Computed values

Task: estimate the RPBE ΔSCF on r²SCAN+rVV10 geometries result for a surface Ta atom (bonded to 10 Ta, and to Si of the adsorbate; 0.1 Å above the adsorbate-free surface's top heavy atom) beside reacted SiCl4 (split into ClSi (on Ta) and 3 × Cl (on Ta)) on bare (110)-oriented tantalum surface (coverage 0.81 per nm²) (remark: its lab check passed, but had no case like this; other products may be lower).
Answer: E$_B$(Ta 4f7/2) (E$_F$ = 0, calibrated to one experimental line) 22.05 eV and Ta 4f7/2 chemical shift referenced to the substrate's own Ta 4f7/2 line 0.48 eV

Q: What does RPBE ΔSCF on r²SCAN+rVV10 geometries give for a surface Ta atom (bonded to 5 N, and to S of the adsorbate; 0.7 Å below the adsorbate-free surface's top heavy atom) beside intact adsorbed thiophene on bare cubic TaN(100), distorted (coverage 0.65 per nm²) (remark: its lab check passed, but had no case like this; the thin slab distorts; the surface is metastable, as it has a lower form; the slab is probably too thin, so it may be 0.4 eV off; its calibration, in a metal, may not carry over)?
A: The E$_B$(Ta 4f7/2) (E$_F$ = 0, calibrated to one experimental line) is 23.75 eV.